formula	space group	case	method	surface energy [J/m²]
Fe3InSi2(11-20) slab	P6/mmm	-	DFT (r2SCAN)	1.78
ordered CuBSe0.5S1.5(30-1) slab	C2	-	DFT (r2SCAN)	0.41
ordered NiGe0.75Si0.25(10-3) slab	P21/m	non-spin-polarized	DFT (r2SCAN)	1.51
GeH3Cl(011) slab	Cmc21	-	r²SCAN+rVV10	0.17